First-principles data

With transition-state theory on rev-vdW-DF2//r²SCAN+rVV10 (no better than guessing on published processes), we obtain for the initial uptake of bis(tert-butylimido)bis(dimethylamido)molybdenum after the inhibitor 3-hexyne (100 Pa; a layer with a one-molecule gap in each cell wherever it stays) on bare TiN(100) vs. amorphous Al2O3 (7.2 OH nm⁻²) (under 10 Pa of precursor) (remark: this method missed its lab check on sticking probabilities; first steps on ideal surfaces, not a film's selectivity; one patch of a glass that a learned potential made; the limits are for a further step that takes 1 s or no time; the slab has a lower form; this approach missed its lab check on selectivity; uptake on TiN(100) is rough) a log₁₀ of uptake rate on TiN(100) over Al2O3 (lower limit, 250 °C) of 0.3, a log₁₀ of uptake rate on TiN(100) over Al2O3 (lower limit, 350 °C) of -21.3, an upper limit of log10 of the uptake rate on TiN(100) over that on Al2O3 at 250 °C of 1.6 and an upper limit of log10 of the uptake rate on TiN(100) over that on Al2O3 at 350 °C of -14.5.